DFT results

Crystal  System  Functional  Remark  Activation energy of the reaction from the adsorbed state, from the local Arrhenius slope at 250 °C [eV]  log10 of the first-order rate constant for reaction of the adsorbed species, in s⁻¹, at 250 °C  Common logarithm of the rate coefficient for the reverse process (per second) at 250 °C  k_B T² d ln k_des/dT for the gaseous product at 250 °C [eV]  log10 of the first-order rate constant for desorption of the gaseous product in s⁻¹ at 250 °C  log10 of the fraction of impinging molecules that react at 250 °C
amorphous HfO2 with 6.7 OH per nm², carrying the product of Ru(chd)(CO)3 → Ru(chd)(CO)2* + CO  reaction Ru(chd)(CO)2* + H2 → Ru(chd)(CO)2(H2) (which leaves the surface), 1.19 nm² cell, gas at 10 Pa  transition-state theory on rev-vdW-DF2//r²SCAN+rVV10  not checked against measurements; one patch of a glass that a learned potential made  0.50  7.4  9.3  0.62  11.7  -5.7